DFT results

crystal; symmetry; system; functional; density of states within about 0.2 eV of the Fermi energy [states/eV per atom]
AlPdPtMg; F-43m, cubic; (110) slab, 13.1 Å slab; hybrid DFT (HSE06); 0.349